| Formula | Symmetry | Method | Result |
|---|---|---|---|
| Co5Zn | C2/m, no. 12 | r2SCAN meta-GGA | ΔH_f 0.03 eV per atom |
| C6H22Cl4N2Sn | P-1, no. 2 | r²SCAN+rVV10 | mean N Bader volume 10.8 Å3; mean H Bader volume 5.7 Å3; mean Sn Bader volume 14.4 Å3; mean C Bader volume 10.4 Å3; mean Cl Bader volume 32.8 Å3 |
| Ti12PtSn3 | Pmmm, no. 47 | r2SCAN meta-GGA | Ti 3d projected DOS at the Fermi level (states/eV per Ti atom) 0.88; Pt 5d projected DOS at the Fermi level (states/eV per Pt atom) 0.10; Sn 5s projected DOS at the Fermi level (states/eV per Sn atom) 0.012; Sn 5p projected DOS at the Fermi level (states/eV per Sn atom) 0.13 |
| Y6Ag5Ge | Cmmm, no. 65 | r2SCAN meta-GGA | ε_2 at 0.5 eV excluding the intraband (Drude) term 86; ε_2 at 0.75 eV excluding the intraband (Drude) term 41; ε_2 at 1 eV excluding the intraband (Drude) term 24; ε_2 at 1.25 eV excluding the intraband (Drude) term 18; ε_2 at 1.5 eV excluding the intraband (Drude) term 15; ε_2 at 2 eV excluding the intraband (Drude) term 11 |
| RbV2O6H | C2/c, no. 15 | r2SCAN meta-GGA | 4p orbital population per Rb atom (occupied states) 6.0; occupied Rb 4p band centre relative to the VBM -8.13 eV; 3d orbital population per V atom (occupied states) 2.9; occupied V 3d band centre relative to the VBM -2.74 eV; 2p orbital population per O atom (occupied states) 4.8; occupied O 2p band centre relative to the VBM -1.76 eV |
| TaNbCo | Fmmm, no. 69 | r2SCAN meta-GGA | ρλ figure of merit along the worst transport axis 15.2 ×10⁻¹⁶ Ω m² |
| BaAuSi | P213 | r2SCAN meta-GGA | Bader partial charge averaged over Ba sites 1.26 e; Bader partial charge averaged over Au sites -1.28 e; Bader partial charge averaged over Si sites 0.02 e |
| SrInAs | Pnma | r²SCAN+rVV10 | ε_2 at 0.5 eV excluding the intraband (Drude) term 10; ε_2 at 0.75 eV excluding the intraband (Drude) term 6.5; ε_2 at 1 eV excluding the intraband (Drude) term 5.4; ε_2 at 1.25 eV excluding the intraband (Drude) term 4.0; ε_2 at 1.5 eV excluding the intraband (Drude) term 4.1; ε_2 at 2 eV excluding the intraband (Drude) term 12 |
| BaIr2Zn | R3m, no. 160 | r2SCAN meta-GGA | Bader partial charge averaged over Ba sites 1.31 e; Bader partial charge averaged over Ir sites -0.77 e; Bader partial charge averaged over Zn sites 0.22 e |
| C13H14N6O6 | P-1 | r²SCAN+rVV10 shifted to the HSE06 gap | n(589 nm) at 31° from the a axis 1.48; index of refraction at 589 nm for light polarized almost perpendicular to the ac-plane 1.87; 589 nm refractive index for polarization 43° off the c-axis 1.95 |
| lead(II) chromate | P21/c, no. 14 | r2SCAN meta-GGA | Bader partial charge averaged over Pb sites 1.60 e; Bader partial charge averaged over Cr sites 2.18 e; Bader partial charge averaged over O sites -0.94 e |
| Ca3Ga4Ge4 | Immm, no. 71 | r2SCAN meta-GGA | V_zz at the Ga nucleus -2.89 ×10²¹ V/m²; Ga quadrupolar asymmetry parameter η_Q 0.35; magnitude of the Ga quadrupole coupling constant 12.0 MHz; highest Ga NQR frequency 6.10 MHz |